Calculated properties

Crystal  Space group  System  Method  Remark  Result
CaRuSn  -  film, in (100) orientation,, ~9 Å thick, indexed on the ordered crystal's axes, outermost Ca replaced by Y  PBEsol  -  ⟨dNN⟩ 2.691 Å; z_max − z_min of the atomic positions 6.923 Å; substituent–host NN distance in the slab 2.777 Å
Ga2SiS  I-42d  -  PBEsol  -  theoretical energy gap 1.32 eV
BeAg2SiS4  I-4  In substituting for Si, 1 in 5  PBEsol  -  theoretical width of the largest electronic gap close to EF 1.933 eV; theoretical occupied-unoccupied gap 0.000 eV
Te2As2S  R-3m  sheet, 3 layers  r2SCAN+D3(BJ)  -  cleavage energy 0.36 J/m^2
Ni6HfGe4  P-6m2  Ni-site Au (AuNi) (11-fold site), 1 of 18 replaced  r2SCAN  -  cell parameter a 6.770 Å; cell length c 3.646 Å; mean dopant–neighbour distance over the 11 closest atoms 2.674 Å; change in cell volume per atom 2.127 %
KRuO3  R-3  neutral K vacancy (VK), 70-atom host supercell, chemical potentials taken from the elemental phases  PET-OMAD-S (machine-learned potential)  -  formation energy E_f 2.30 eV
mullite-type Bi2Al4O9  -  Bi-site Ti (TiBi), 1 of 4 replaced  PBEsol+U  doubtful  theoretical width of the largest electronic gap close to EF 1.646 eV
AgAu5Zn3Ga6  P-62m  closely spaced dopants  GAM  doubtful: it includes the strain energy of another functional's geometry  defect–defect interaction energy (negative if attractive) 0.019 eV